Simulation summary

With MACE-MPA-0 (machine-learned potential), we obtain for triclinic Zn$_3$CdSb$_4$P$_4$ in P1, triclinic a formation energy of 0.0 eV atom⁻¹.

With optB86b-vdW, we obtain for orthorhombic TiAu$_4$Al in Cmmm, orthorhombic (remark: doubtful: it includes the strain energy of another functional's geometry) a formation energy of -0.4 eV atom⁻¹.

With WC, we obtain for hexagonal K$_4$Na$_2$PAs in P$\bar{6}$m2, hexagonal a formation energy of -0.3 eV atom⁻¹.

Calculations on TiPt4Al3 in I4/mmm with N12 yield a formation energy of -0.9 eV atom⁻¹.

Calculations on tetragonal TaWIr$_6$ in P4/mmm, tetragonal with DFT (r2SCAN) yield a formation energy of -0.5 eV atom⁻¹.

Calculations on tetragonal AgZr$_2$Au$_3$ in P4/mmm, tetragonal with r2SCAN-L yield a formation energy of -0.4 eV atom⁻¹.

Calculations on tetragonal Fr$_3$ScF$_6$ in I4/m, tetragonal with PET-MAD-S 1.6 (machine-learned potential) yield a formation energy of -3.5 eV atom⁻¹.

Calculations on orthorhombic Cs$_2$Na$_2$HfTe$_4$ in C222, orthorhombic with MS0 yield a formation energy of -1.1 eV atom⁻¹.

Calculations on Pd3Ir3GeSi2 in P-6 with DFT (r2SCAN) yield a formation energy of -0.5 eV atom⁻¹.

With hybrid DFT (HSE06), we obtain for Pb2Ge7Si3 in P3m1 a formation energy of 0.2 eV atom⁻¹.

With r2SCAN+D3(BJ)-ATM, we obtain for MgHfZrIn3 in I4/mmm a formation energy of -0.3 eV atom⁻¹.

Calculations on tetragonal Ga$_2$Te$_3$ in I4$_1$md, tetragonal with WC (remark: doubtful: it includes the strain energy of another functional's geometry) yield a formation energy of -0.2 eV atom⁻¹. When Ga2Te3 (F-43m) is measured, the formation enthalpy is -199 kJ/mol (298 K, calorimetry).